Calculated properties

solid Zr(C11H19O2)4 (C11H19O2 has SMILES CC(C)C(=O)C=C([O-])CC(C)(C)C), molecular solid in C2/c, primitive cell of 2 formula units, assumed to pack like the corresponding hafnium compound by rev-vdW-DF2 => Zr-O bond length (avg.) 2.199 Å, closest approach of hydrogen atoms in different molecules 2.25 Å, shortest intermolecular carbon–hydrogen contact distance 2.90 Å, closest approach of carbon atoms in different molecules 3.59 Å